Computed values

[PBEsol] Eu4MgIn3 in R-3m, No. 166, using the Ca4MgIn3 cell parameters: polycrystalline transverse sound velocity = 1.664 km/s, Debye temperature (elastic) = 182.8 K